{"compound": "clean W(110) surface", "system": "surface W atom (bonded to 10 W, and to F of the adsorbate; 0.1 Å above the adsorbate-free surface's top heavy atom; one of 5 alike) beside reacted ClF3 (split into Cl (on W) and 3 × F (on W)), coverage = 0.88/nm2", "method": "r2SCAN ΔSCF on r2SCAN+rVV10 geometries", "remark": "its lab check passed, but had no case like this; other products may be lower", "E_B(W 4f7/2) (E_F = 0, calibrated to one experimental line) [eV]": 31.37, "W 4f7/2 core-level shift with respect to the substrate line [eV]": -0.02, "W 4f7/2 XPS shift due to initial-state effects, measured from the substrate's own peak [eV]": 0.19, "final-state (screening) contribution to the W 4f7/2 binding energy shift from the substrate line [eV]": -0.21}